First-principles data

SnSiO4 in I-4, +0.5% (110) biaxial strain by PBEsol → mean atomic volume 18.0 Å^3/atom
CrLi3B2O6 in P21/c by PBE+U → highest spin magnetic moment among all atomic sites 2.940 Bohr magnetons